harmonic transition-state theory on r²SCAN+rVV10//rev-vdW-DF2 predicts that the reaction SiCl4* → SiCl3* + Cl* on Si-terminated C54-TiSi2(111) precovered with 3.7 CH3CH(CH3)O per nm² (1.36 nm² cell) (remark: the same calculation in rev-vdW-DF2 missed its lab check on clean surfaces' barriers; the surface itself rearranges; the barrier may be too low, as DFT didn't follow the whole path; may be too fast, as any rise to the separated fragments isn't counted) has a 200 °C forward rate constant, log10(k/s⁻¹) of 1.1, a 300 °C forward rate constant, log10(k/s⁻¹) of 3.2, a 400 °C forward rate constant, log10(k/s⁻¹) of 4.8 and a log10 γ (reaction probability per gas-phase collision with the surface, no blocking by the layer, 300 °C) of -8.6.